formula, space group, system, functional, result
Li1 Se2 V1, No. 160, "(11-20) face, t_film = 6.7 Å", HSE, calculated smallest direct gap 1.306 eV
Ca3 Ga3 Ge1 Pd2, No. 189, -, PET-OMAD-S (machine-learned potential), GH 27.81 GPa; Young's modulus (Voigt–Reuss–Hill average) 72.64 GPa; stiffness matrix element C11 100.1 GPa; stiffness matrix element C12 47.59 GPa; stiffness matrix element C13 47.97 GPa; stiffness matrix element C33 78.19 GPa
Cl4 O1 Re1, No. 79, -, TASK, maximum local spin moment 0.866 μB
Ag1 In1 Pt6, No. 123, "magnesium incorporated on the silver sublattice, substituted fraction x = 1/4", GGA-PBEsol, D(E) averaged from about 0.4 eV below to about 0.4 eV above EF 0.812 states/eV per atom